## AuTi4N2S in P-6m2
r2SCAN results
dNN(Ti–N): 2.08 Å
dNN(Ti–S): 2.47 Å
dNN(Au–Ti): 2.83 Å

## RbGaSi3O8 in P-1
r2SCAN results
V/N: 14.7 Å^3/atom